Computed values

Formula	Symmetry	Theory	Decomposition energy (negative if stable) [meV/atom]
Zr4AlN2	Cmcm	r2SCAN	78
Cd5Te4S	P3m1	r²SCAN+rVV10	30